{"formula": "GeTiO4", "sg": "F-43m, no. 216", "case": "(001) biaxial strain, ε = -4.5%", "xc": "B3LYP", "calculated smallest direct gap [eV]": 6.371}
{"formula": "BAl3As4", "sg": "Amm2, no. 38", "case": "(100) biaxial strain, ε = +1.5%", "xc": "HSE06@PBE", "calculated smallest direct gap [eV]": 1.019}